| Formula | Case | Functional | Remark | Zero-point correction to the reaction energy (from the separated reactants to the product) [eV] |
|---|---|---|---|---|
| Ge(100)-(2×1) passivated with one Br per dimer atom (two per dimer) | etch step (*Ge)2(*GeBr)GeBr + Br(g) → Ge-Br-Ge, with the radical bridging the two atoms whose bond has parted (Br• breaking the Ge-Ge dimer bond), surface unit cell of 1.28 nm² | r2SCAN+rVV10 | without the halogen atom's spin-orbit coupling | 0.02 |